* tetragonal Lu2 O7 Pb4 in No. 111: r²SCAN density 8.80 g/cm³, energy above competing phases 118 meV/atom, cohesive energy 5.20 eV/atom
* monoclinic Ba3 La1 N8 Ti2 Zr2 in No. 8: r2SCAN+rVV10 density 5.96 g/cm³, energy above competing phases 69 meV/atom, cohesive energy 6.03 eV/atom, states at Fermi level 0.26 per eV per atom
* triclinic I3 In1 Nb1 in No. 2: r2SCAN+rVV10 density 5.92 g/cm³, energy above competing phases 112 meV/atom, cohesive energy 3.22 eV/atom
* cubic Fe24 Zr5 in No. 217: r²SCAN density 7.57 g/cm³, energy above competing phases 106 meV/atom, cohesive energy 4.85 eV/atom, states at Fermi level 0.47 per eV per atom
* monoclinic Ga1 K1 O7 V2 in No. 14: r2SCAN+U density 3.26 g/cm³, energy above competing phases 5 meV/atom